Simulation summary

We ran r²SCAN+rVV10 on neutral antisite Al on the Mg sublattice in intermetallic MgMo4Al (C2/m, #12) (36-atom supercell, elemental reference states) (remark: doubtful: it includes the strain energy of another functional's geometry) and found that its formation energy is -1.55 eV.

When a neutral S vacancy (3-fold site) in a sheet of titanium trisulfide (sulfur-rich, 32 atoms/cell) is calculated with r2SCAN, the formation energy is 0.30 eV.

We ran PET-MAD-S 1.6 (machine-learned potential) on a neutral N vacancy (next to 3 Hf, 2 Ti and 1 Zr) in ordered Hf0.4Zr0.2Ti0.4N (C2/m, #12) (30-atom supercell, elemental reference states) and found that its formation energy is 3.16 eV.

When a neutral P vacancy (site 1 of 3) in ordered AlP0.75As0.25 (Pm, #6) (32-atom supercell, elemental reference states) is calculated with MACE-MPA-0 (machine-learned potential), the formation energy is 3.71 eV.

We ran LDA on a neutral Ta vacancy in TaSSe (P6_3mc, #186) (24-atom supercell, elemental reference states) (remark: doubtful: it includes the strain energy of another functional's geometry) and found that its formation energy is 4.70 eV.

We ran PBE on a neutral Fe vacancy (9-fold site) in tetragonal diiron arsenide (arsenic-rich, 24 atoms/cell) and found that its formation energy is -0.29 eV.

We ran PET-MAD-S 1.6 (machine-learned potential) on a neutral Mg vacancy (next to 1 Se and 3 Te) in ordered MgSe0.5Te0.5 (Pmn2_1, #31) (32-atom supercell, elemental reference states) and found that its formation energy is 3.88 eV.

When neutral antisite Li on the Au sublattice in lithium gold iodide LiAuI4 (P2_1/c, #14) (24-atom supercell, elemental reference states) is calculated with PBE+D3(BJ), the formation energy is -1.45 eV.

When neutral Li at an interstitial site in 1T-titanium diselenide (-3.6% biaxial (0001) strain, 27-atom supercell, Ti-rich conditions) is calculated with MACE-MPA-0 (machine-learned potential) (remark: doubtful: it includes the strain energy of another functional's geometry), the formation energy is -1.34 eV.

We ran PBE on a neutral Ni interstitial in HfNiSi (I-4m2) (under -0.75% of biaxial strain in the (001) plane (on the ordered crystal's own axes), 24-atom cell, from the pure elements) and found that its formation energy is 0.70 eV.

We ran optB88-vdW on neutral antisite Nb on the Ru sublattice in L21 NbRu2Al (32-atom supercell, elemental reference states) (remark: doubtful: it includes the strain energy of another functional's geometry) and found that its formation energy is 2.38 eV.

We ran MACE-MPA-0 (machine-learned potential) on a neutral W vacancy in TiWCS (P-6m2, #187) (32-atom supercell, elemental reference states) and found that its formation energy is 1.23 eV.

We ran PBE on neutral antisite S on the W sublattice in tungsten trisulfide (P4/ncc, #130) (tungsten-rich, 32 atoms/cell) and found that its formation energy is 3.93 eV.

We ran PET-OMat-S (machine-learned potential) on neutral antisite Ga on the Te sublattice in lithium strontium gallium telluride Li3SrGaTe4 (P-43m, #215) (36-atom supercell, elemental reference states) and found that its formation energy is 1.96 eV.

We ran LDA on neutral B at an interstitial site in tantalum selenide Ta2Se (P4/nmm, #129) (tantalum-rich, 24 atoms/cell) (remark: doubtful: it includes the strain energy of another functional's geometry) and found that its formation energy is 0.60 eV.

We ran PBE on a neutral Te vacancy (site 2 of 3) in a sheet of ordered Bi2Se0.5Te2.5 (20-atom supercell, elemental reference states) (remark: doubtful: it includes the strain energy of another functional's geometry) and found that its formation energy is 1.20 eV.

We ran MS2 on neutral H at an interstitial site in ordered Ga0.5Al0.5P (P3m1, #156) (36-atom supercell, elemental reference states) (remark: doubtful: it includes the strain energy of another functional's geometry) and found that its formation energy is 2.26 eV.

When a neutral Si vacancy (site 3 of 4) in SnSi4C3Ge2 (Cm) (30-atom cell, from the pure elements) is calculated with LDA, the formation energy is 4.68 eV.

We ran revPBE on a neutral Cu interstitial in Ba2HfO4 (I4/mmm) (35-atom cell, from the pure elements) (remark: doubtful: it includes the strain energy of another functional's geometry) and found that its formation energy is 4.81 eV.

We ran MACE-MPA-0+D3(BJ) (machine-learned potential) on a neutral Zn vacancy in B2 TiZn (Pm-3m) (32-atom cell, Ti-rich) and found that its formation energy is 1.72 eV.

When a neutral S vacancy (4-fold site) in copper chromium disulfide (R3m, #160) (28-atom supercell, elemental reference states) is calculated with PET-OMat-S (machine-learned potential), the formation energy is 3.49 eV.

When a neutral C-on-N antisite in TaTiCN (P4/mmm) (32-atom cell, from the pure elements) is calculated with PBEsol (remark: doubtful: it includes the strain energy of another functional's geometry), the formation energy is 1.18 eV.

We ran WC on neutral antisite P on the Al sublattice (next to 1 As and 3 Sb) in ordered AlP0.5As0.25Sb0.25 (R3m, #160) (32-atom supercell, elemental reference states) (remark: doubtful: it includes the strain energy of another functional's geometry) and found that its formation energy is 1.54 eV.

When neutral antisite Si on the W sublattice in C11b tungsten disilicide (silicon-rich, 27 atoms/cell) is calculated with PBEsol, the formation energy is 3.19 eV.